Calculated properties

formula, system, functional, remark, result
"methylated a-SiO2 representing SiOCH, with surface densities of 2.8 nm⁻² for Si-CH3 and 1.4 nm⁻² for OH", "tricarbonyl(trimethylenemethane)ruthenium adsorbed on a full inhibitor layer of HCOOH (bound by HCOOH + OH* → CHO2* + H2O; 1.4 per nm²), slab cell with a surface area of 1.45 nm²", optB88-vdW//r2SCAN+rVV10, not checked against measurements; one patch of a glass that a learned potential made; the slab may have a lower form, E_ads of the molecule (negative = bound) -0.66 eV
m-HfO2, "interstitial N atom (N(i)), net spin moment: 0 μB for charge +3, 1 μB for charge +2", DD-r2SCAN, such values missed their lab check, "lattice relaxation energy in charge state +3, starting from the relaxed structure of charge state +2 1.33 eV; Huang-Rhys parameter for charge state +3, from the relaxed geometry of charge state +2 31; effective vibrational quantum ħΩ at charge +3 along the generalized coordinate Q between charge states +3 and +2 37 meV; lattice relaxation energy in charge state +2, starting from the relaxed structure of charge state +3 1.47 eV; Huang-Rhys parameter for charge state +2, from the relaxed geometry of charge state +3 36; effective vibrational quantum ħΩ at charge +2 along the generalized coordinate Q between charge states +3 and +2 36 meV"
cubic LuH2, relaxed using the r2SCAN functional, PBEsol + Boltzmann transport with a constant mean free path, the same calculation in r2SCAN missed its lab check, apparent carrier conc. n_Hall at 295 K (from magnitude of avg. R_H) 45.4 ×10²² cm⁻³; Hall mobility at 295 K normalized to a 1 nm mean free path 0.0988 cm2/V·s
the gas-phase dissociative electron attachment e⁻ + SbH2(SMe) → SbH2 + SMe⁻, -, PBE0-D3(BJ)//ωB97X-D3(BJ), not checked against measurements, minimum energy thermochemically required for the reaction at 0 K 0.66 eV